Calculated properties

* LaAlTe3 (lanthanum aluminum telluride) (C2/m, monoclinic): HSE06 hybrid DFT calculated band gap 1.31 eV